Simulation summary

- Nb3MoO6 (R3): DFT (r2SCAN) lowest zone-center optical phonon frequency (negative if imaginary) -155.4 cm^-1
- wurtzite-derived Mg₂PN₃, +1% (100) biaxial strain: HSE06+BSE Eb^exc of the direct-exciton ground state 0.612 eV, index of refraction at 589 nm (excitons included) 2.164
- TaSi₄C₄Sn (P3m1): hybrid DFT (HSE06) cell volume per atom 12.8 A^3/atom
- intermetallic Ti₂TaAl₃ (Pmmm): hybrid DFT (HSE06) B0 136 GPa